Computed values

[r2SCAN] (021)-oriented orthorhombic Sc3Te surface (Cmcm), terminated by Sc over ScTe: tensile surface stress averaged over directions = 0.8 N/m
[r2SCAN] orthorhombic RbOH·H2O (Cmc21), excess electron self-trapped as a small polaron (remark: no self-trapped carrier was found): trapping energy = 0.00 eV
[r2SCAN with HSE06 band edges] orthorhombic Er2HfS5 (Pnma), Nb on the Hf site, under the most favorable growth conditions for the defect: formation energy with Fermi level at valence band top (charge +1) = -0.60 eV, formation energy with Fermi level at valence band top (charge 0) = 0.69 eV, formation energy with Fermi level at valence band top (charge -1) = 2.49 eV
[HSE06] monoclinic TeSeO4 (Cc), O vacancy, position 4a, x/a = 0.5, y/b = 0.25, z/c = 0.82: transition level above valence band (-1/-2) = 3.61 eV, transition level below conduction band (-1/-2) = 0.58 eV